[hybrid DFT (HSE06)] monoclinic HfO2 in P21/c, Mg on Hf's site next to Ta on Hf's site, charge -2, spin 1/2, about C1 symmetry, nucleus: Ta with 7 O at 1.98 to 2.25 Å, part of the defect and with the most spin (remark: transition-metal guests' couplings missed their lab check; much of the isotropic part may be the PAW potential's error; the PAW potential made test molecules' isotropic parts too large; the orbital term is left out, and may be large; the isotropic part lacks core polarization; in a test radical the isotropic part was over 25% off the all-electron value): ¹⁸¹Ta principal hyperfine constant of smallest magnitude = -325 MHz, A(¹⁸¹Ta) principal component (intermediate in magnitude) = -430 MHz, principal ¹⁸¹Ta hyperfine coupling constant (largest in magnitude) = -586 MHz